First-principles data

crystal  space group  system  method  result
β-CuAlO$_2$  -  -  DFT-r2SCAN  shear elastic modulus 44 GPa; elastic modulus 117 GPa
ZnSbO$_3$F  Cm  -  DFT-HSE06  calculated band gap 3.04 eV
TaNi5PdTe2  C2/m  -  DFT-r2SCAN  density ρ 9.82 g/cc; energy relative to the most stable decomposition products 25 meV/atom; energy of cohesion 4.69 eV atom⁻¹; DOS at the Fermi level 0.45 per eV per atom
ScIn$_3$Se$_6$  R3  -  r2SCAN+rVV10  total magnetic moment per atom 0.00 Bohr magnetons per atom
CuIn$_3$Se$_5$  Pm  V$_\text{Cu}^{0}$ center, Cu-rich  r2SCAN+rVV10  formation enthalpy 0.31 eV
TlGa$_3$(BO$_3$)$_4$  R-3c  -  DFT-HSE06  calculated band gap 4.57 eV
CuGe$_6$Te$_7$  R-3  -  r2SCAN+rVV10  atomic volume 28.4 A^3/atom
ReIr$_2$  Pnma  -  DFT-r2SCAN  ΔE$_f$ -0.22 eV atom⁻¹
VNiB$_3$  Pmma  -  DFT-r2SCAN  total magnetic moment per atom 0.00 Bohr magnetons per atom
ZrW$_3$N$_6$  P6$_3$/mcm  -  DFT-r2SCAN  ΔE$_f$ -0.82 eV atom⁻¹
MgHf(BO3)2  R-3  (10-17) surface  r2SCAN+rVV10  surface energy 1.20 J/m^2
molybdite (MoO$_3$)  -  ion: H, by: interstitial, directions: 3  a search for hops corrected in HSE06 (with a learned potential, which alone relaxed some or all structures)  E$_m$ (H_i, 3D, HSE06) 0.61 eV